PSCl (P3m1) / MVS / hole mass (harmonic mean over directions) 0.933 m_e
CaPbCl4 (P4/mmm) / r²SCAN-L / hole mass (harmonic mean over directions) 1.264 m_e
In4HfO8 (C2/m) / DFT-HSE06 (remark: doubtful) / hole mass (harmonic mean over directions) 1.063 m_e
Sr3STe2 (I4/mmm) / DFT-PBEsol / hole mass (harmonic mean over directions) 0.338 m_e / shear modulus (Hill average) 24.61 GPa / Young's modulus (Hill average) 61.03 GPa / elastic constant C11 69.39 GPa / elastic constant C12 34.03 GPa
BeCdGeTe4 (I-4) / DFT-PBEsol / hole mass (harmonic mean over directions) 0.193 m_e
CdBe3STe3 (R3m) / r²SCAN+rVV10 / hole mass (harmonic mean over directions) 0.365 m_e
CaAgSeBr (R-3m) / r²SCAN+rVV10 / hole mass (harmonic mean over directions) 0.778 m_e
Ba3Zn3SbAs2H3 (R3) / r²SCAN+SOC / hole mass (harmonic mean over directions) 0.407 m_e
InAl2P2As (Cm) / MS-B86bl / hole mass (harmonic mean over directions) 0.299 m_e
Al2CO (I-42d) / vdW-DF3-opt1 / hole mass (harmonic mean over directions) 1.293 m_e
BaGa2O4 (P21) / vdW-DF2 (remark: doubtful) / hole mass (harmonic mean over directions) 2.350 m_e
Mg2PbGePAs3 (P1) / DFT-r2SCAN / hole mass (harmonic mean over directions) 0.236 m_e
Sr2P2O2S3 (C2/m) / TASK / hole mass (harmonic mean over directions) 0.355 m_e
Rb2TiBr4I2 (C2/m) / DFT-r2SCAN (remark: doubtful) / hole mass (harmonic mean over directions) 1.366 m_e
K2Li2ZrSe4 (C2/m) / DFT-r2SCAN (remark: doubtful) / hole mass (harmonic mean over directions) 0.616 m_e
SrNb2O6 (C2/m) / r²SCAN+D3(BJ)-ATM (remark: doubtful) / hole mass (harmonic mean over directions) 1.349 m_e